[harmonic transition-state theory on r2SCAN+rVV10//rev-vdW-DF2] elementary step PH₂* → PH* + H* on Si-terminated MoSi₂(10-11) (hexagonal phase) (remark: the same calculation in rev-vdW-DF2 missed its lab check on barriers; the saddle is mainly another motion than the bond's breaking): log10 of the reverse rate constant in s⁻¹ at 300 °C, per site at unit coverages = 6.2
[a collision-limit estimate on ωB97M(2)//PBE0-D3(BJ)] gas-phase reaction MnCp(CO)2(PF3) → MnCp(CO)(PF3) + CO (remark: not checked against measurements; far from the other functionals; a ground state's spin is unsure): log10 of an upper bound on the high-pressure rate constant in s⁻¹ at 200 °C = -16.6, log10 of an upper bound on the high-pressure rate constant in s⁻¹ at 300 °C = -10.3, log10 of an upper bound on the high-pressure rate constant in s⁻¹ at 400 °C = -6.0
[r2SCAN + T-matrix and Boltzmann transport] 4H-SiC, substitutional Co impurity at the C site (CoC), 4H, C(k) site, q = -1, off-center Co (vacancy-interstitial-like), no phonon-carrier scattering, n_def = 1×10²⁰ cm⁻³, orientational average (remark: this method missed its lab check on dopants that give free carriers; the defect's scattering is probably a little low): lattice contribution to the thermal conductivity at 200 K = 240 W/(m·K), lattice contribution to the thermal conductivity at 400 K = 110 W/(m·K), lattice contribution to the thermal conductivity at 600 K = 77.3 W/(m·K)
[HSE06 ΔSCF on r2SCAN+rVV10 geometries] hydroxylated monoclinic HfO₂(-111) surface (2.3 terminal OH/nm², 2.3 bridging OH/nm²), surface Hf atom (bonded to 6 O, and to N of the adsorbate; 1.8 Å below the adsorbate-free surface's top heavy atom) beside intact adsorbed NMe3, adsorbed at a surface density of 0.76 × 10¹⁴ per cm² (remark: its lab check passed, but had no case like this; less sure for a transition metal in a compound): Hf 4f7/2 relative binding energy (substrate line set to zero) = -0.13 eV
[HSE06 on r2SCAN geometries] reduced-density amorphous InGaZnO₄ (ρ = 4.75 g cm⁻³), O atom (bonded to 2 In, 1 Ga and 1 Zn; 2.84 Å from the defect) at an O vacancy holding two H (charge 0; as two H on metals; the missing O was bonded to 1 In and 3 Zn; nearest metals Zn at 1.9 Å, In at 2.0 Å, Zn at 2.1 Å, Zn at 2.9 Å and Zn at 3.1 Å) (remark: such values missed their lab check; a learned potential made the glass): ¹⁷O C_Q = 3.64 MHz
[PBEsol ΔSCF on r2SCAN+rVV10 geometries] Si(111), with one F on each top Si atom, Cl atom (in Cl3Hf; bonded to Hf; one of 3 alike) of reacted HfCl4 (split into Cl3FHf (with F from the slab, on F) and Cl (on Si)), coverage 0.87 per nm² (remark: not checked against measurements; an idealized termination; other products may be lower): Cl 2p3/2 binding energy minus that of Cl bonded to Hf in gaseous HfCl₄ = -1.01 eV
[r2SCAN on r2SCAN+rVV10 geometries] 2H-WS₂ (P63/mmc) with 6.25% of the S atoms replaced by Cl (2.3×10²¹ cm⁻³), periodically doped bulk layered solid, neutral dopants, cell held at the pristine r2SCAN+rVV10 size and shape, no spin-orbit interaction (remark: the same calculation in HSE06 missed its lab check): optical mass m_opt of the unperturbed host bands filled to the same electron concentration = 0.644 m_0, unscreened plasmon energy of the undoped host at matched electron density in the rigid-band approximation (RBA) = 2.22 eV
[r2SCAN with semicore states] amorphous Ga-Zn oxide (Ga:Zn = 1:2), O atom (bonded to 1 Ga and 2 Zn at 1.84 to 1.92 Å), defect-free, quenched sample 1 (remark: such values missed their lab check; a learned potential made the glass): ¹⁷O C_Q = 3.70 MHz
[rev-vdW-DF2] surface reaction AlBr₂_ads → AlBr_ads + Br_ads on single-crystal W(110) (remark: this method puts whole depositions too far uphill; a bond is so stretched that an adsorbate may be little more than its pieces): reaction energy with each species adsorbed separately = -0.37 eV
[RPBE//rev-vdW-DF2] reaction Ni(iPr-amd)* → Ni(CH3CH(CH2)NC(CH3)NCH(CH3)CH3)* + H* on Al/Ni-terminated NiAl(110), iPr-amd: N,N'-diisopropylacetamidinate (remark: the barrier may be too low, as DFT didn't follow the whole path): activation energy from the adsorbed reactant = 0.85 eV
[r2SCAN with half a core hole] non-crystalline In–Ga–Zn oxide with [In]:[Ga]:[Zn] = 2:1:2, O atom (neighbours Ga at 1.83 Å (which has 4 O), Ga at 1.83 Å (4 O), In at 2.14 Å (6 O)), pristine, quenched model 3, 1 eV broadening, energies calibrated against the measured ZnO peak (remark: not checked against measurements; a learned potential made the glass): oxygen K-shell absorption cross-section σ at the spectrum's only peak = 1.52 Mb
[rev-vdW-DF2] surface decomposition of RuH₂(PF₃)₃* to RuH(PF₃)₃* + H* on the Al termination of RuAl(100): breaking Ru-H bond distance at the TS = 2.21 angstrom, magnitude of the TS imaginary frequency with the slab atoms held fixed = 330 cm^-1, transition-state net Bader charge of the adsorbate = -1.72 e, ZPE correction to the forward barrier = -0.04 eV
[transition-state theory on HSE06-D3(BJ)//r2SCAN+rVV10] OH-terminated amorphous SiO₂ (4.1 OH/nm²), reaction O-H* + (O)2SiH(NMe2)* → (O)3SiH* + HNMe2 (later ligand exchange; following O-H* + SiH(NMe2)3 → O-SiH(NMe2)2* + HNMe2 and then O-H* + O-SiH(NMe2)2* → (O)2SiH(NMe2)* + HNMe2; the grafted Si is bonded to two O of the surface), 1.45 nm² surface cell (remark: r2SCAN+rVV10 missed its lab check on barriers; may be largely strain; one patch of a glass that a learned potential made; the products lie above the transition state): log10 of the rate constant in s⁻¹ at 100 °C = 3.0, log10 of the rate constant in s⁻¹ at 200 °C = 4.9, log10 of the rate constant in s⁻¹ at 300 °C = 6.1, log10 of the rate constant in s⁻¹ at 400 °C = 6.9
[LC-ωPBE-D3(BJ)/SMD//B3LYP-D4] the aqueous oxidation of the Ge-Si bond of Ge(OSiH3)2(SiH3)-SiH3 (a cluster model of SiGe under its native oxide) by H2O2, 3 further explicit waters, etchant at 1 mol/L, multistep oxidation (remark: this method missed its lab check; the change with temperature is unreliable; ωB97M-V's barriers for Ge and SiGe are far above those from measured etch rates): log₁₀(k_TST/s⁻¹) per bond (80 °C, [etchant] = 1 M) = -5.6
[HSE06-D3(BJ)//r2SCAN+rVV10] clean MgO(100), reaction SiMe3(NMe2) → SiMe3* + NMe2* (dissociative adsorption), 1.41 nm² surface cell (remark: r2SCAN+rVV10 missed its lab check on barriers; the saddle covers only part of the step): activation barrier relative to the adsorbed state = 1.26 eV, ΔE_TS with reactants at infinite separation as reference = 0.13 eV, reverse barrier from an intermediate = 0.31 eV, overall kinetic barrier (largest cumulative energy climb between any state and a later one) = 1.26 eV
[r2SCAN+rVV10] 1H-WS₂ monolayer, free-standing, with two side-by-side S vacancies in the upper S plane and one Na atom (remark: not checked against measurements): activation energy for passing through the sheet from above, starting from the landing site = 7.56 eV, E_b(bottom→top) through the sheet, referenced to the landing site = 7.28 eV